Calculated properties

With transition-state theory on r²SCAN+rVV10, we obtain for tetrakis(dimethylamido)zirconium adsorbed on a full inhibitor layer of aniline (bound by aniline → C6H6N* + ½ H2; 2.7 per nm²), less one molecule per cell, on clean W(110) (in-plane cell area 1.48 nm²) (remark: not checked against measurements; its electronic state is in doubt; with estimated vibrations) a Arrhenius activation energy of molecular desorption (250 °C) of 0.92 eV, a log10 of the prefactor of molecular desorption in s⁻¹ (250 °C) of 19.0, a log10 of the rate constant of molecular desorption in s⁻¹ (150 °C) of 8.0, a log10 of the rate constant of molecular desorption in s⁻¹ (250 °C) of 10.1 and a log10 of the rate constant of molecular desorption in s⁻¹ (350 °C) of 11.5.

With transition-state theory on optB88-vdW//r²SCAN+rVV10, we obtain for Co(CO)3(NO) adsorbed on a full inhibitor layer of (dimethylamino)trimethylsilane (bound by SiMe3(NMe2) + H* → SiC3H9* + C2H7N; 0.7 per nm²) on methylated amorphous SiO2 with 2.8 Si-CH3/nm² and 1.4 OH/nm² (model of SiOCH) (in-plane cell area 1.45 nm²) (remark: not checked against measurements; one patch of a glass that a learned potential made; the slab may have a lower form; with estimated vibrations) a Arrhenius activation energy of molecular desorption (250 °C) of 0.62 eV, a log10 of the rate constant of molecular desorption in s⁻¹ (150 °C) of 9.4, a log10 of the rate constant of molecular desorption in s⁻¹ (250 °C) of 10.8 and a log10 of the rate constant of molecular desorption in s⁻¹ (350 °C) of 11.7.

With transition-state theory on HSE06-D3(BJ)//r²SCAN+rVV10, we obtain for HfCl4 adsorbed on a full inhibitor layer of methanethiol (bound by MeSH + OH* → CH3S* + H2O; 3.3 per nm²), less one molecule per cell, on a-HfO2 with an OH site density of 6.7 sites/nm² (in-plane cell area 1.19 nm²) (remark: not checked against measurements; one patch of a glass that a learned potential made; with estimated vibrations) a Arrhenius activation energy of molecular desorption (250 °C) of 1.88 eV, a log10 of the rate constant of molecular desorption in s⁻¹ (150 °C) of -4.6, a log10 of the rate constant of molecular desorption in s⁻¹ (250 °C) of -0.3 and a log10 of the rate constant of molecular desorption in s⁻¹ (350 °C) of 2.6.

With transition-state theory on optB88-vdW//r²SCAN+rVV10, we obtain for TiI4 adsorbed on a full inhibitor layer of aniline (bound by aniline → C6H6N* + ½ H2; 1.9 per nm²) on clean Ru(0001) (in-plane cell area 1.57 nm²) (remark: not checked against measurements; with estimated vibrations) a Arrhenius activation energy of molecular desorption (400 °C) of 2.82 eV, a log10 of the rate constant of molecular desorption in s⁻¹ (250 °C) of -9.0, a log10 of the rate constant of molecular desorption in s⁻¹ (400 °C) of -2.9 and a log10 of the rate constant of molecular desorption in s⁻¹ (550 °C) of 0.9.